Calculated properties

At the LDA level, ordered W$_{0.25}$Mo$_{0.75}$Te$_2$ [Pm] (+1% (001) biaxial strain) shows a calculated band-gap energy of 0.0 eV.
At the PBE0@PBE level, Cs2Au2Br3Cl3 [Fmm2] (-1.2% biaxial strain in the (100) plane) shows a calculated band-gap energy of 1.8 eV.
At the PBEsol level, Mg2Zn2S3Se [P3m1] (+0.8% biaxial strain in the (10-10) plane) shows a calculated band-gap energy of 1.8 eV.
As measured, SrTiO3 (cubic perovskite) has a band gap of 3.3 eV (stated as direct at zone centre). At the GW (G₀W₀@LDA) level, SrTiO$_3$ (STO) [P4mm] shows a calculated band-gap energy of 3.5 eV.